Calculated properties

| formula | case | functional | remark | result |
|---|---|---|---|---|
| Ir(111)-(2×2)-O (fcc hollow, 1/4 ML) | band of the antisymmetric Ru-C stretch of CH bonded to two C and Ru (4 modes per cell) at the reacting site after the step RuCp2 → C10H9Ru* + H* (RuCp2 dissociates at a C-H bond of a ring), 1.0 nm² cell | DFT-PBEsol | the product may have lower forms | average length of the stretching bonds 2.178 angstrom |
| θ-TaN(0001), with a full layer of NH in the places of the next N | Cl atom (in Cl3Ta; bonded to Ta; accepting an H bond from N; Cl-Ta 2.39 Å; one of 2 alike) of the adsorbed product of the step N-TaCl4* + H → N-TaCl3* + HCl (earlier: TaCl5 binds at N-H and loses Cl as HCl), coverage 1.12 per nm² | RPBE ΔSCF on r²SCAN+rVV10 geometries | not checked against measurements; an idealized termination; the program warned about the relaxation's electronic state; the slab is probably too thin, so it may be 0.4 eV off; the product may have lower forms | ΔEB(Cl 2p3/2) + Φ(adsorbate-free surface), relative to the average over 5 Cl bonded to Ta in gaseous TaCl₅ -5.09 eV |